Simulation summary

Formula	Space group	Theory	Result
Cs2InBiH2	No. 44	r²SCAN	mass density 5.11 g cm⁻³; energy relative to competing phases -35 meV/atom; cohesive energy 2.17 eV per atom
hexagonal Li3P	P63/mmc	HSE	theoretical VBM–CBM gap 1.30 eV